monoclinic HfO2(001) hydroxylated to 7.6 bridged OH groups/nm², surface Hf atom (bonded to 6 O, and to O of the adsorbate; 1.1 Å below the adsorbate-free surface's top heavy atom) beside reacted hexafluoroacetylacetone (enol) (split into C5HF6O2 (on Hf) and H (on O)), coverage 0.95 per nm² by HSE06 ΔSCF on r2SCAN+rVV10 geometries (remark: its lab check passed, but had no case like this; other products may be lower; less sure for a transition metal in a compound) -> XPS chemical shift of Hf 4f7/2 from the substrate component 0.50 eV